crystal	functional	remark	result	lab value
CaSnO3/KNbO3 on K0.5Ag0.5NbO3(001)	a dielectric-dependent hybrid + spin-orbit coupling	-	hole barrier from the first layer into the second layer -0.793 eV; calculated energy gap of the first layer 4.95 eV; calculated energy gap of the second layer 2.93 eV	-
interface of SrₓCa₁₋ₓSnO₃ (x = 0.5) with PbTiO₃ on SrTiO₃(001)	a dielectric-dependent hybrid + spin-orbit coupling	-	hole barrier from the first layer into the second layer -1.91 eV; calculated energy gap of the first layer 5.00 eV; calculated energy gap of the second layer 2.41 eV	-
interface of Ge with InₓAl₁₋ₓAs (x = 0.25) on GaAs(110)	HSE06 + spin-orbit coupling	-	hole barrier from the first layer into the second layer 0.930 eV; calculated energy gap of the first layer 0.711 eV; calculated energy gap of the second layer 1.66 eV	-
BiAlO3/NaSbO3 on LaAlO3(001)	a dielectric-dependent hybrid + spin-orbit coupling	-	hole barrier from the first layer into the second layer 1.86 eV; calculated energy gap of the first layer 2.92 eV; calculated energy gap of the second layer 4.08 eV	-
interface of NaTaO₃ with NaSbO₃ on SrTiO₃(001)	a dielectric-dependent hybrid + spin-orbit coupling	-	hole barrier from the first layer into the second layer 0.370 eV; calculated energy gap of the first layer 4.45 eV; calculated energy gap of the second layer 3.31 eV	-
interface of AlₓGa₁₋ₓN (x = 0.1875) with AlₓGa₁₋ₓN (x = 0.5) on Al₀.₁₈₇₅Ga₀.₈₁₂₅N(0001)	HSE06 + spin-orbit coupling	this method failed a lab check: barrier for holes	hole barrier from the first layer into the second layer 0.238 eV	-
interface of NaNbₓSb₁₋ₓO₃ (x = 0.75) with NaSbO₃ on SrTiO₃(001)	a dielectric-dependent hybrid + spin-orbit coupling	-	hole barrier from the first layer into the second layer 0.416 eV; calculated energy gap of the first layer 3.75 eV; calculated energy gap of the second layer 3.31 eV	-
interface of GaN with InₓGa₁₋ₓN (x = 0.375) on In₀.₁₂₅Ga₀.₈₇₅N(0001)	HSE06 + spin-orbit coupling	this method failed a lab check: barrier for holes	hole barrier from the first layer into the second layer -0.308 eV	-
interface of GaN with AlN on Al₀.₃₇₅Ga₀.₆₂₅N(0001)	HSE06 + spin-orbit coupling	this method failed a lab check: barrier for holes	hole barrier from the first layer into the second layer 0.637 eV	the interface of AlN with GaN: valence band offset 0.8 eV (GaN's edge is the higher, on SiC or Al2O3 substrate, in-situ XPS)
interface of β-Al₀.₅In₀.₂₅Ga₁.₂₅O₃ with β-(AlₓGa₁₋ₓ)₂O₃ (x = 0.75) on β-Al₀.₅Ga₁.₅O₃(001)	a dielectric-dependent hybrid + spin-orbit coupling	this method failed a lab check: barrier for holes	hole barrier from the first layer into the second layer 0.370 eV	-
interface of In₀.₆₂₅Ga₀.₃₇₅As₀.₆₈₇₅P₀.₃₁₂₅ with In₀.₅Al₀.₅As₀.₃₇₅P₀.₆₂₅ on In₀.₅Al₀.₅As₀.₃₇₅P₀.₆₂₅(001)	HSE06 + spin-orbit coupling	-	hole barrier from the first layer into the second layer 0.497 eV; calculated energy gap of the first layer 0.893 eV	-
interface of MgₓZn₁₋ₓO (x = 0.125) with CdₓZn₁₋ₓO (x = 0.1875) on Mg₀.₁₈₇₅Zn₀.₈₁₂₅O(101̄0)	HSE06 + spin-orbit coupling	this method failed a lab check: barrier for holes	hole barrier from the first layer into the second layer -0.200 eV	-
interface of β-Al₀.₂₅In₀.₂₅Ga₁.₅O₃ with β-AlGaO₃ on β-Al₀.₅Ga₁.₅O₃(2̄01)	a dielectric-dependent hybrid + spin-orbit coupling	this method failed a lab check: barrier for holes	hole barrier from the first layer into the second layer 0.357 eV	-
NaSbO3/NaNbO3 on SrTiO3(001)	a dielectric-dependent hybrid + spin-orbit coupling	-	hole barrier from the first layer into the second layer -0.585 eV; calculated energy gap of the first layer 3.31 eV; calculated energy gap of the second layer 3.48 eV	-
interface of In₀.₇₅Ga₀.₂₅As₀.₈₇₅Sb₀.₁₂₅ with Al₀.₅Ga₀.₅As₀.₅Sb₀.₅ on In₀.₃₇₅Al₀.₆₂₅As(001)	HSE06 + spin-orbit coupling	-	hole barrier from the first layer into the second layer 0.0852 eV; calculated energy gap of the first layer 0.277 eV	-
interface of AlₓGa₁₋ₓN (x = 0.375) with GaN on Al₀.₀₆₂₅Ga₀.₉₃₇₅N(0001)	HSE06 + spin-orbit coupling	this method failed a lab check: barrier for holes	hole barrier from the first layer into the second layer -0.254 eV	-
Ge0.875Sn0.125/Si0.40625Ge0.59375 on Si0.5Ge0.5(001)	HSE06 + spin-orbit coupling	-	hole barrier from the first layer into the second layer 0.681 eV; calculated energy gap of the second layer 0.955 eV	-
interface of KNbO₃ with SrZrₓTi₁₋ₓO₃ (x = 0.75) on KTa₀.₅Nb₀.₅O₃(001)	a dielectric-dependent hybrid + spin-orbit coupling	-	hole barrier from the first layer into the second layer 0.256 eV; calculated energy gap of the first layer 2.90 eV; calculated energy gap of the second layer 4.87 eV	-
interface of In₀.₁₂₅Al₀.₃₁₂₅Ga₀.₅₆₂₅N with AlN on GaN(0001)	HSE06 + spin-orbit coupling	this method failed a lab check: barrier for holes	hole barrier from the first layer into the second layer 0.474 eV	-
interface of ZnO with CdₓZn₁₋ₓO (x = 0.25) on Cd₀.₁₂₅Zn₀.₈₇₅O(0001)	HSE06 + spin-orbit coupling	this method failed a lab check: barrier for holes	hole barrier from the first layer into the second layer -0.0948 eV	-
interface of In₀.₁₂₅Al₀.₄₃₇₅Ga₀.₄₃₇₅As with InₓAl₁₋ₓP (x = 0.5625) on In₀.₅₆₂₅Al₀.₄₃₇₅P(001)	HSE06 + spin-orbit coupling	-	hole barrier from the first layer into the second layer 0.506 eV; calculated energy gap of the first layer 1.71 eV	-
interface of ZnTe with InAs₁₋ₓPₓ (x = 0.5) on InAs₀.₃₁₂₅P₀.₆₈₇₅(110)	HSE06 + spin-orbit coupling	-	hole barrier from the first layer into the second layer 0.199 eV; calculated energy gap of the first layer 2.01 eV; calculated energy gap of the second layer 0.838 eV	-
BaSnO3/PbTiO3 on PrScO3(001)	a dielectric-dependent hybrid + spin-orbit coupling	-	hole barrier from the first layer into the second layer -1.65 eV; calculated energy gap of the first layer 3.55 eV; calculated energy gap of the second layer 2.30 eV	-
interface of NaTaₓSb₁₋ₓO₃ (x = 0.5) with PbTiO₃ on LSAT(001)	a dielectric-dependent hybrid + spin-orbit coupling	-	hole barrier from the first layer into the second layer -1.94 eV; calculated energy gap of the first layer 5.50 eV; calculated energy gap of the second layer 2.30 eV	-